First-principles data

- sodium lanthanum tantalum oxide (NaLa2TaO6) [P2_1/c], +0.75% [010]/[100] shear strain: BEEF-vdW E(ε) − E(0) 0.134 meV/atom, stress in shear 0.378 GPa
- Ca2InSbO6 [C2/m]: PBEsol bulk modulus B_0 150 GPa
- ZnCd3S2Te2 [Cm]: PBEsol calculated band-gap energy 0.49 eV
- Ti5Pd intermetallic [Cmmm], uniaxially strained by +3% along [100], zero transverse strain: MEAM (force field) uniaxial stress (tension positive) 5.766 GPa
- calcium indium titanium oxide (CaIn2TiO6) [R3]: HSE06+BSE (remark: doubtful: the reference from which the result counts may be unsound) binding energy of the lowest Q = 0 exciton 0.411 eV
- magnesium cadmium oxide (Mg5CdO6) [P-6m2]: HSE06 V/N 12.0 A^3/atom
- KBrCl2 [R-3m], +3% [1-100]/[0001] shear strain: r2SCAN static dielectric constant κ 6.1
- In2AsP [P4/mmm]: LDA DOS within ~0.4 eV of E_F 0.487 states/eV per atom, alloy formation enthalpy from the Fm-3m parent compounds InP and InAs 12.21 meV/atom, maximum zone-centre phonon frequency ω_max of the modelled cell 224.1 cm^-1